HfNb2TiC4 (space group #12), -1.5% biaxial strain parallel to (100); DFT (LDA); DOS within ~0.2 eV of EF 0.315 states/eV per atom; energy relative to the unstrained structure 9.595 meV per atom; average of the two in-plane principal stresses (tension taken as positive) -9.614 GPa
CuAsSe2 (space group #115); DFT-PBEsol; DOS within ~0.2 eV of EF 0.361 states/eV per atom; average band velocity magnitude at EF 3.983 10⁵ m/s
CoFe2 (space group Fmmm), -3% biaxial strain in the (001) plane; DFT-PBE (remark: doubtful); DOS within ~0.2 eV of EF 0.674 states/eV per atom
TaMoSe4 (space group P-6m2); DFT-PBEsol; DOS within ~0.2 eV of EF 0.438 states/eV per atom